Simulation summary

crystal  space group  system  functional  B$_0$ [GPa]
Rh$_3$ReAs$_4$  Pm, no. 6  -  MACE-MPA-0 (machine-learned potential)  172
Pd$_6$AuAg  P4/mmm, no. 123  with the lattice vectors of Pd$_6$AuCu  DFT-r2SCAN  214